DFT results

Calculations on Zr3Ga2 (P4/mbm) with r²SCAN yield a density of states within about 0.2 eV of the Fermi energy of 1.051 states/eV per atom.
With BLYP+D3, we obtain for Cu2CdSiS2Se2 (Fmm2) an effective mass of electrons of 0.13 m_e.
With HSE, we obtain for CrB-type YGe (No. 63) a K_0 of 84 GPa.
Calculations on Al2Ga2Y3N7 (No. 160) (lattice parameters set to Sc3Ga2Al2N7 values) with GGA-PBEsol (remark: doubtful: the gap is so narrow that the bands may be crossed or inverted) yield a calculated band gap of 0.04 eV.
Calculations on Ni2PdLu3 (No. 123) (-2% biaxial strain parallel to (100)) with GGA-PBEsol yield a density of states within about 0.2 eV of the Fermi energy of 0.590 states/eV per atom, an E_strained − E_unstrained of 7.703 meV per atom and an average of the two in-plane principal stresses (tension taken as positive) of -3.543 GPa.
Calculations on CH7N7O4 (No. 7) with HSE06+D3(BJ) (remark: doubtful: the cell isn't fully relaxed) yield a calculated band gap of 4.05 eV.
Calculations on SnMoTe4 (No. 36) with HSE yield a magnetic moment per atom of 0.23 μB per atom.
With HSE, we obtain for pentavanadium octasulfide (V5S8) (No. 12) (+0.5% biaxial strain parallel to (100)) a calculated band gap of 0.83 eV.
With MACE-MPA-0 (machine-learned potential), we obtain for MgTaRuCu (F-43m) a lowest zone-center optical phonon frequency (negative if imaginary) of 126.9 cm⁻¹.
With LDA, we obtain for TiHfScKO6 (No. 216) a formation energy from the elements of -3.12 eV atom⁻¹.
Calculations on W2MoSe6 (P-6m2) (-1.5% biaxial strain in the (0001) plane) with GFN1-xTB (tight binding) (remark: doubtful: it relaxed to a cell whose proportions differ from the given one's by over 8%) yield a calculated lowest direct bandgap of 1.488 eV.
Calculations on CrBaF6 (No. 225) (lattice parameters set to SrCrF6 values) with SCAN+rVV10 yield a magnetic moment per atom of 0.25 μB per atom.
With PET-OMat-S (machine-learned potential), we obtain for AlCo3MoTi3 (No. 187) a cell volume per atom of 13.9 Å^3/atom.
With PBEsol+DMFT, we obtain for ZnNiC4N4 (No. 132) a max. long-lived d moment (PM state) of 0.009 μB and a largest equal-time local magnetic moment of any d shell of 0.914 μB.
With r2SCAN+D3(BJ), we obtain for ordered WS0.75Se1.25 (No. 6) (+0.8% biaxial strain parallel to (001)) an effective mass of electrons of 0.46 m_e.
With PET-OMAD-S (machine-learned potential), we obtain for IrSr6O (No. 162) (uniaxial [0001] strain of -0.8%) an E_strained − E_unstrained of 0.397 meV per atom and a uniaxial tensile stress (negative in compression) of -0.419 GPa.
With r²SCAN, we obtain for Ir3CeB (No. 221) (remark: doubtful: the average over energy may be far from the value at the Fermi level itself, and can even change the other way) a density of states within about 0.2 eV of the Fermi energy of 1.713 states/eV per atom.
Calculations on C6F4BrNO (P21) with HSE06+D3(BJ) (remark: doubtful: it includes the strain energy of another functional's geometry) yield a formation energy from the elements of -0.43 eV atom⁻¹.
Calculations on MoGa (Pm-3m) with WC yield a density of states within about 0.2 eV of the Fermi energy of 0.927 states/eV per atom and an average v_F of 5.353 10⁵ m/s.
With HSE, we obtain for Pb3Cd3SSe5 (P3m1) a ρ of 7.509 g/cm^3, an average nearest-neighbor distance ⟨d_NN⟩ of 2.905 angstrom, a lattice parameter along the a axis of 4.163 angstrom, a c-axis length of 20.42 angstrom and a ⟨d⟩ from the Cd site to its 6 NNs of 2.858 angstrom.
Calculations on Ga3AlP4 (Cm) with LDA yield a cell volume per atom of 19.8 Å^3/atom.
Calculations on Ta4ZrFe5 (P4/mmm) (at 6 GPa) with N12 yield a density of states within about 0.2 eV of the Fermi energy of 0.813 states/eV per atom, a spin polarization near the Fermi level of 68.28 % and a maximum atom-resolved spin moment of 0.987 μB.
Calculations on SnZrPb2O6 (No. 6) with r²SCAN yield a lattice parameter along the a axis of 4.170 angstrom, a b of 4.125 angstrom, a c-axis length of 8.298 angstrom, a ρ of 8.382 g/cm^3, an average nearest-neighbor distance ⟨d_NN⟩ of 2.105 angstrom and an angle between the a and c axes of the conventional cell of 90.91 °.
With r²SCAN, we obtain for VLiPO5 (No. 39) a formation energy from the elements of -2.59 eV atom⁻¹.
With r²SCAN, we obtain for BaKSb (No. 216) a Poisson's ratio from the Hill-averaged bulk and shear moduli of 0.289, an aggregate compressional wave velocity V_P of 3.102 km/s, a polycrystalline transverse sound velocity of 1.690 km/s and a Debye characteristic temperature from elastic data of 155.8 K.
With r²SCAN, we obtain for C18H14N2O2Te2 (No. 14) (remark: doubtful) a m_h* (harmonic average over directions) of 3.209 m_e.
With vdW-DF2, we obtain for VMo2Se2Te4 (No. 156) (-1% biaxial strain parallel to (0001)) a magnetic moment per atom of 0.12 μB per atom.
Calculations on PdSc3 (No. 63) with AM05 yield a density of states within about 0.2 eV of the Fermi energy of 1.534 states/eV per atom.
Calculations on Pt5Mn4 (No. 139) with PET-OMat-S (machine-learned potential) yield a G_VRH of 52.21 GPa, a Hill Young's modulus E_H of 139.7 GPa, a C11 of 202.8 GPa, a C12 of 111.7 GPa, a C13 of 116.0 GPa and a C33 of 199.4 GPa.
With PET-OMat-S (machine-learned potential), we obtain for Pd2Ir7La3 (No. 166) a formation energy from the elements of -0.59 eV atom⁻¹.
With PET-OMat-S (machine-learned potential), we obtain for Al2Au2Zn2Sr (No. 166) (remark: without LO-TO splitting) a highest-frequency Γ mode without LO–TO splitting of 277 cm⁻¹.
With r2SCAN-L, we obtain for Co4Ag3Al (Cm) (spins ferromagnetic) a calculated band gap of 0.00 eV.